Simulation summary

At the r2SCAN+rVV10 level, AuIn3Te5 [R3] (temperature: 300) shows a phonon thermal conductivity along the c axis at 300 K from r2SCAN Boltzmann transport calculations of 0.32 W/(m K).
At the DFT (r2SCAN) level, Be3Si2O7 [P21] (temperature: 300) shows a phonon thermal conductivity along the c axis at 300 K from r2SCAN Boltzmann transport calculations of 29.16 W/(m K).
According to DFT (r2SCAN), Ca2Pb3Si3O11 [P-6] (temperature: 300) has a phonon thermal conductivity along the c axis at 300 K from r2SCAN Boltzmann transport calculations of 0.84 W/(m K).
According to r2SCAN+rVV10, CsRbBiSb [P212121] (temperature: 300) has a phonon thermal conductivity along the c axis at 300 K from r2SCAN Boltzmann transport calculations of 0.24 W/(m K).
At the r2SCAN+rVV10 level, AgAlGeTe4 [I-4] (temperature: 300) shows a phonon thermal conductivity along the c axis at 300 K from r2SCAN Boltzmann transport calculations of 2.57 W/(m K).
At the DFT (r2SCAN) level, MgWMo2N6 [R3m] (temperature: 300) shows a phonon thermal conductivity along the c axis at 300 K from r2SCAN Boltzmann transport calculations of 30.09 W/(m K) and a r2SCAN isotope effect P = (κ_pure − κ_nat)/κ_nat on the lattice thermal conductivity at 300 K of 25.6 %.
According to DFT (r2SCAN), zircon-type YAsO4 [I41/amd] (temperature: 300) has a phonon thermal conductivity along the c axis at 300 K from r2SCAN Boltzmann transport calculations of 17.84 W/(m K) and a κ_lat/α_linear (r2SCAN, 300 K) of 3.50 MW/m.
At the r2SCAN+rVV10 level, Bi2O2ICl [P4/nmm] (temperature: 300) shows a phonon thermal conductivity along the c axis at 300 K from r2SCAN Boltzmann transport calculations of 0.59 W/(m K).
At the DFT (r2SCAN) level, KLi2Ba4Fe2H15 [P-3m1] (temperature: 300) shows a phonon thermal conductivity along the c axis at 300 K from r2SCAN Boltzmann transport calculations of 2.82 W/(m K).
At the DFT (r2SCAN) level, Zn4Be3Si3O13 [P-43n] (temperature: 300) shows a phonon thermal conductivity along the c axis at 300 K from r2SCAN Boltzmann transport calculations of 18.71 W/(m K) and a κ_lat/α_linear (r2SCAN, 300 K) of 4.89 MW/m.
According to DFT (r2SCAN), AlWO4 [C2/m] (temperature: 300) has a phonon thermal conductivity along the c axis at 300 K from r2SCAN Boltzmann transport calculations of 27.62 W/(m K).
At the DFT (r2SCAN) level, calcium metaborate-I (temperature: 300) shows a phonon thermal conductivity along the c axis at 300 K from r2SCAN Boltzmann transport calculations of 2.06 W/(m K).
At the r2SCAN+rVV10 level, Tl2MgSnTe4 [I-42m] (temperature: 300) shows a phonon thermal conductivity along the c axis at 300 K from r2SCAN Boltzmann transport calculations of 0.57 W/(m K).
According to DFT (r2SCAN), TlLa2Mo2O8(AsO4) [C2/c] (temperature: 300) has a phonon thermal conductivity along the c axis at 300 K from r2SCAN Boltzmann transport calculations of 1.23 W/(m K).
At the DFT (r2SCAN) level, Cd3Zn13O16 [Pmm2] (temperature: 300) shows a phonon thermal conductivity along the c axis at 300 K from r2SCAN Boltzmann transport calculations of 4.49 W/(m K).
At the DFT (r2SCAN) level, GaAl(BO3)2 [R-3] (temperature: 300, grain: 20) shows a phonon thermal conductivity along the c axis at 300 K from r2SCAN Boltzmann transport calculations of 19.68 W/(m K).
According to r2SCAN+rVV10, In3Ir5S12 [C2/c] (temperature: 300) has a phonon thermal conductivity along the c axis at 300 K from r2SCAN Boltzmann transport calculations of 10.64 W/(m K).
According to DFT (r2SCAN), ZnCo2O4 (zinc cobaltite) [Fd-3m] (temperature: 300, grain: 1000) has a phonon thermal conductivity along the c axis at 300 K from r2SCAN Boltzmann transport calculations of 57.82 W/(m K).
According to DFT (r2SCAN), AlN (aluminum nitride) [F-43m] (temperature: 300, grain: 20) has a phonon thermal conductivity along the c axis at 300 K from r2SCAN Boltzmann transport calculations of 312.67 W/(m K). Experimentally, AlN (P63mc) has a thermal conductivity of 285 W/(m K) (300 K).
According to r2SCAN+rVV10, AgCuZnSiTe4 [I-4] (temperature: 300) has a phonon thermal conductivity along the c axis at 300 K from r2SCAN Boltzmann transport calculations of 3.14 W/(m K).
At the r2SCAN+rVV10 level, Zn2AuGaTe4 [I-42m] (temperature: 300) shows a phonon thermal conductivity along the c axis at 300 K from r2SCAN Boltzmann transport calculations of 1.32 W/(m K).
According to r2SCAN+rVV10, CsDySiS4 [P212121] (temperature: 300) has a phonon thermal conductivity along the c axis at 300 K from r2SCAN Boltzmann transport calculations of 0.99 W/(m K).
At the DFT (r2SCAN) level, K3In3Ge12Si8 [Pm-3n] (temperature: 300) shows a phonon thermal conductivity along the c axis at 300 K from r2SCAN Boltzmann transport calculations of 4.37 W/(m K).
According to DFT (r2SCAN), GaGe8As [Imm2] (temperature: 300) has a phonon thermal conductivity along the c axis at 300 K from r2SCAN Boltzmann transport calculations of 40.45 W/(m K) and a r2SCAN isotope effect P = (κ_pure − κ_nat)/κ_nat on the lattice thermal conductivity at 300 K of 8.5 %.
According to DFT (r2SCAN), CdZn2Sb3 [P21/c] (temperature: 300) has a phonon thermal conductivity along the c axis at 300 K from r2SCAN Boltzmann transport calculations of 1.71 W/(m K).
According to DFT (r2SCAN), BeSeO4 [I-4] (temperature: 300) has a phonon thermal conductivity along the c axis at 300 K from r2SCAN Boltzmann transport calculations of 14.41 W/(m K).
At the DFT (r2SCAN) level, VIrGe [F-43m] (temperature: 300) shows a phonon thermal conductivity along the c axis at 300 K from r2SCAN Boltzmann transport calculations of 34.20 W/(m K).
At the DFT (r2SCAN) level, ZnAl4P4S [P3m1] (temperature: 300, grain: 20) shows a phonon thermal conductivity along the c axis at 300 K from r2SCAN Boltzmann transport calculations of 15.44 W/(m K).
At the DFT (r2SCAN) level, AgBeAlO3 [P3m1] (temperature: 300, grain: 20) shows a phonon thermal conductivity along the c axis at 300 K from r2SCAN Boltzmann transport calculations of 24.42 W/(m K).
According to DFT (r2SCAN), Be2GeO4 [R-3] (temperature: 300) has a phonon thermal conductivity along the c axis at 300 K from r2SCAN Boltzmann transport calculations of 42.64 W/(m K) and a κ_lat/α_linear (r2SCAN, 300 K) of 10.98 MW/m.
At the DFT (r2SCAN) level, Ba4Al6O13 [I-43m] (temperature: 300) shows a phonon thermal conductivity along the c axis at 300 K from r2SCAN Boltzmann transport calculations of 1.61 W/(m K).
According to DFT (r2SCAN), Be2AlF7 [R-3] (temperature: 300, grain: 20) has a phonon thermal conductivity along the c axis at 300 K from r2SCAN Boltzmann transport calculations of 4.13 W/(m K).